Task: estimate the r2SCAN+rVV10 result for the band of the bend of OH bonded to two Zn (the highest in wavenumber of 3 such; one mode per cell) on amorphous InGaZnO4 with 6.9 OH per nm² (1.2 nm² cell) (remark: not checked against measurements; one small patch, and a learned potential made the glass).
Answer: infrared band strength per cell for out-of-plane polarisation 2.2 km/mol

Q: What does transition-state theory on HSE06-D3(BJ)//r2SCAN+rVV10 give for the reaction Si-H* + SiH3Me → Si-SiH2Me* + H2 (SiH3Me = methylsilane) on Si(100)-(2×1), with one H on each dimer atom (1.18 nm² cell, gas at 10 Pa) (remark: r2SCAN+rVV10 missed its lab check on sticking probabilities; with estimated vibrations)?
A: The log10 of the net rate per site in s⁻¹ at 150 °C, for this reaction in the absence of competing ones is -21.9, the log10 of the net rate per site in s⁻¹ at 250 °C, for this reaction in the absence of competing ones is -17.4, the log10 of the net rate per site in s⁻¹ at 350 °C, for this reaction in the absence of competing ones is -14.4 and the log10 of the net rate per site in s⁻¹ at 450 °C, for this reaction in the absence of competing ones is -12.1.

Q: What does optB88-vdW//r2SCAN+rVV10 give for the reaction [C2H2N3]* + HfCp(NMe2)3 → NMe2* + [C2H2N3]Hf(C5H5)(NMe2)2 (HfCp(NMe2)3 = (cyclopentadienyl)tris(dimethylamido)hafnium) at a full inhibitor layer of 1,2,4-triazole (bound by triazole + OH* → C2H2N3* + H2O; 3.4 per nm²), less one molecule per cell, on a-SiO₂ with an OH site density of 4.1 sites/nm² (cell footprint 1.45 nm²) (remark: not checked against measurements; one patch of a glass that a learned potential made; the by-product is still bonded; the slab has a lower form)?
A: The relative energy of the intermediate still holding the byproduct (separated reactants = 0) is -1.18 eV.

Task: estimate the HISS result for an O vacancy in amorphous In-Ga-Zn oxide (In:Ga:Zn = 2:1:2) (161-atom sample no. 3, Fermi level at the conduction band minimum, against ½O2) (remark: a learned potential made the glass; not checked against measurements).
Answer: sum of the lowest formation energy and the long-range migration barrier, charge +2 4.28 eV

Task: estimate the rev-vdW-DF2 result for an ordered monolayer of the alcohol C18H38O (R-OH → RO* + H*, R = octadecyl, H* on a surface anion) on pristine (1̄11) facet of monoclinic-phase HfO₂ (1-molecule cell, 2.29 molecules/nm²) (remark: this kind of calculation missed its lab check; such changes were mostly too negative).
Answer: change in work function after coating, taken as the vacuum-level step with band bending neglected -0.62 eV

Q: What does LAK on r2SCAN geometries give for C-doped SiGe (F-43m, 7.3×10²⁰ cm⁻³, 3.12% of Si sites substituted) (ordered alloy phase, periodic dopants in the neutral charge state, undoped r2SCAN lattice vectors, spin-orbit effects omitted) (remark: not checked against measurements)?
A: The CB velocity ratio (doped/undoped, corrected for zone folding, at the EF expected for 1 e⁻ per dopant) is 0.88, the Bloch character of the unfolded conduction band at the filling level for one electron per dopant atom is 70 %, the C character of the CB (at EF for 1 e⁻ per dopant) is 5.3 % and the host CB weight on the substitution site before doping (at EF for one electron per dopant) is 1.5 %.

Q: What does DD-PBE0 on HSE06 geometries give for V_Al in theta-Al₂O₃ (charge -1, spin 1, on the Al site with 4 O at a mean 1.77 Å, about C2h symmetry, nucleus: Al with 4 O at 1.75 to 1.80 Å, 4.33 Å from the atom with the most spin, mean of 4 alike) (remark: the isotropic part lacks core polarization)?
A: The ²⁷Al isotropic hyperfine coupling constant is 0.30 MHz and the axial hyperfine coupling constant b of ²⁷Al with A∥ = a + 2b is 0.14 MHz.

Task: estimate the RPBE//rev-vdW-DF2 result for O2 adsorbed on Ir(111) precovered with 1.9 CH2CHCH2 per nm² (1.03 nm² cell) (remark: the same calculation in rev-vdW-DF2 missed its lab check on clean surfaces).
Answer: adsorbate binding energy (negative = attractive) -0.91 eV and E_ads − E_ads(clean surface), positive if weaker -0.04 eV